DFT results

crystal  symmetry  case  functional  remark  result
Sr10V6O25  P-6  -  DFT (r2SCAN)  -  E_form -3.10 eV per atom
tetragonal Fe5GaGe2  I4/mmm, no. 139  -  DFT (r2SCAN)  -  average volume per atom 12.9 Å³ per atom
rhombohedral KNaSi4O9  R3, no. 146  -  DFT (r2SCAN)  -  theoretical density 2.32 g/cc; E_coh per atom 5.87 eV per atom
triclinic Sc7V9O24  P1, no. 1  -  r2SCAN+U  -  theoretical density 4.35 g/cc; formation energy with respect to competing phases 13 meV atom⁻¹
tetragonal Mn2FeRh4Sb  P4/mmm, no. 123  -  DFT (r2SCAN)  -  K_0 182 GPa
NaMg2AlO4  Pmn21  -  hybrid DFT (HSE06)  -  average volume per atom 12.0 Å³ per atom
beta-Ag2Te  -  -  r2SCANh  -  magnetic moment per atom 0.00 μB/atom
HfGe2  Cmcm  (010) surface  DFT (r2SCAN)  -  electron work function 4.29 eV
rhombohedral MoTeSe  R3m, no. 160  -  the RPA on parting layers (on PBEsol's orbitals, with rev-vdW-DF2's spacing and relaxation)  -  RPA interlayer binding energy 23.1 meV/Å^2
LaZr4C2N3  R-3m  (10-110) surface  DFT (r2SCAN)  on (1 0 −1 10), N next to La, H to La and N  NH3 dissociation barrier relative to the adsorbed molecule at the r2SCAN level 0.41 eV; energy of the NH3 dissociation transition state with the r2SCAN functional -0.39 eV
tetragonal LiBeVO4  I-4, no. 82  -  r2SCAN, harmonic  -  r2SCAN frequency of the lowest optical mode at Γ (negative values denote imaginary frequencies) 228 1/cm; r2SCAN maximum zone-center phonon frequency without the nonanalytic correction 890 1/cm; lowest cell-doubling phonon frequency (r2SCAN, negative if imaginary) 83 1/cm; r2SCAN most negative phonon frequency (0 if no imaginary modes) 0 1/cm; r²SCAN maximum phonon frequency ω_max 986 1/cm; average phonon frequency ⟨ω⟩ calculated with r2SCAN 470 1/cm
orthorhombic Ba4SrH4(CN2)3  Pba2, no. 32  -  DFT (r2SCAN)  -  K_0 50 GPa
monoclinic RbCa6Nb16O32  P2, no. 3  -  DFT (r2SCAN)  -  E_form -2.83 eV per atom
KCuNpS3  Cmcm  -  hybrid DFT (HSE06)  -  computed VBM–CBM gap 1.99 eV
TlGa2AlAs4  I-4  -  DFT (r2SCAN)  -  modulus of rigidity 39 GPa; elastic modulus (E) 97 GPa
monoclinic MnSi2  C2/m, no. 12  -  DFT (r2SCAN)  -  E_form -0.23 eV per atom
LiTlCd2Te4  I-42m  -  r2SCAN+rVV10  -  K_0 33 GPa
Pd8CuSb2  Immm  -  DFT (r2SCAN)  -  E_form -0.33 eV per atom
tetragonal LiSc4Zn3  I4/mmm, no. 139  -  DFT (r2SCAN)  -  average volume per atom 18.9 Å³ per atom
monoclinic Na5(CN2)2  C2/m, no. 12  -  r2SCAN+rVV10  -  average volume per atom 14.5 Å³ per atom
Li29Mg6Ni4  I4/mmm  -  DFT (r2SCAN)  -  modulus of rigidity 10 GPa; elastic modulus (E) 25 GPa
Ti4Pd20AgAu11In4  P2/m  -  DFT (r2SCAN)  -  theoretical density 13.06 g/cc; formation energy with respect to competing phases 29 meV atom⁻¹; E_coh per atom 4.21 eV per atom; total density of states (TDOS) at E_F 0.24 per eV per atom
rhombohedral Ca3Mg2As2Te2  R-3m, no. 166  neutral Te vacancy  r2SCAN+rVV10  -  M_tot(with vacancy) − M_tot(pristine) 0.00 μB
Ta5C4N  I4/m  anion: N  DFT (r2SCAN)  -  hydrolysis energy (forming NH3) -1.04 eV per H₂O